Simulation summary

We ran r2SCAN+D3(BJ) on Bi2Cu2O4Te2Y (space group I4/mmm, no. 139) and found that its average volume per atom is 18 Å3/atom.
We ran r²SCAN on CoNi2PtW2 (space group P4mm, no. 99) (remark: doubtful) and found that its average volume per atom is 13 Å3/atom.